DFT results

HSE06 predicts that the Hf–Ga complex (Hf_Al–Ga_Al) in aluminum nitride (charge 0, spin 1/2, about C1 symmetry, nucleus: Al with 4 N at 1.87 to 1.89 Å, 3.27 Å from the atom with the most spin) has an aluminum-27 nuclear quadrupole coupling eQV_zz/h of 1.34 MHz, a quadrupolar asymmetry parameter ηQ of 0.28, an atomic spin population (Voronoi partitioning) of 0.009 electrons, an atomic s spin population ρs (PAW sphere) of 0.004 electrons, a p-projected spin magnetization within the atom's PAW sphere of 0.003 electrons and a d-orbital spin population in the atom's PAW sphere of 0.001 electrons.

r2SCAN+rVV10 gives the etch step CHF3(g) → CHF2 (on 1 As) + F (on 1 Ga) (CHF3 breaking its C-F bond) on clean In0.5Ga0.5As(110) (1.46 nm² cell) (remark: not checked against measurements; the alloy is an ordered stand-in) an activation energy from the adsorbed state of 1.13 eV, a TS energy relative to isolated reactants of 0.82 eV, a back-reaction barrier of 1.54 eV and an Ea,overall (largest value of later-state energy minus earlier-state energy) of 1.13 eV.

harmonic transition-state theory on r2SCAN+rVV10//rev-vdW-DF2 gives chd* → cyclo[CH2CHCHCHCHCH]* + H* on Ru(0001) with 11.8 F nm⁻² preadsorbed (1.02 nm² cell, chd: 1,3-cyclohexadiene) (remark: the same calculation in rev-vdW-DF2 missed its lab check on clean surfaces' barriers; includes a transfer of charge that depends on the cell, and is probably overstated; the barrier may be too low, as DFT didn't follow the whole path; may be too fast, as any rise to the separated fragments isn't counted) a log10 kf(200 °C) in s⁻¹ of 6.0, a log10 kf(300 °C) in s⁻¹ of 7.0 and a log10 kf(400 °C) in s⁻¹ of 7.8.

HISS predicts that H interstitial in amorphous In-Zn-O (In:Zn = 1:1) (162-atom sample no. 3, Fermi level at the conduction band minimum, against ½H2) (remark: a learned potential made the glass; not checked against measurements) has a formation energy of the most favorable site in the +1 charge state of -1.33 eV.

PBE0-D3(BJ) on r2SCAN+rVV10 geometries gives one Cl2 molecule in amorphous GeSe2 (remark: not checked against measurements; a learned potential made the glass; for the intact gas, which may also react with the glass; in some cells the gas is partly an ion, which semilocal DFT favours) an incorporation energy at the lowest-energy site (relative to the isolated gas species, negative if bound, median of 5 supercells) of -0.50 eV.

rev-vdW-DF2 predicts that Al(iPr-amd)(C2H5)2 adsorbed on Al-terminated NiAl(100) (iPr-amd: N,N'-diisopropylacetamidinate) (remark: a bond is so stretched that an adsorbate may be little more than its pieces) has a length of the Al–N bond in the adsorbed state of 2.03 Å.

LAK ΔSCF on r2SCAN geometries predicts that an O atom (neighbours Ga at 1.83 Å (which has 4 O), Ga at 1.85 Å (5 O), Ga at 1.98 Å (4 O); 2.53 Å from the defect) at interstitial H (charge -1; as H on metal; nearest metals Ga at 1.6 Å, Ga at 2.5 Å, Zn at 2.6 Å, Ga at 2.9 Å and Ga at 3.1 Å) in amorphous gallium zinc oxide with an atomic Ga:Zn ratio of 2:1 (remark: not checked against measurements; a learned potential made the glass; usually not the lowest form at this charge; without the cell's charged background, about 0.2 eV higher per unit of positive charge) has an O 1s binding energy relative to the average for oxygen in the defect-free film of -0.15 eV.

HSE06-D3//r2SCAN+rVV10 predicts that CF3(ads) on bare monoclinic-phase HfO2(-111) (coverage 0.76 per nm², intact) (remark: not checked against measurements) has an electronic adsorption energy ΔE_ads, exothermic negative of -1.22 eV.